[EAM (force field)] intermetallic NiAg₈ (I4/mmm): bulk modulus = 112 GPa